{"formula": "bare α-Al2O3(0001)", "case": "F atom (bonded to S, and to Al of the surface) of intact adsorbed SF6, coverage 0.73 per nm²", "xc": "HSE06 ΔSCF on r2SCAN+rVV10 geometries", "remark": "its lab check passed, but had no case like this; less sure, as electrons probably drifted into a level that the hole pulls down", "F 1s binding energy (referenced to the vacuum level of the adsorbate-free surface, calibrated to one measured line) [eV]": 694.48}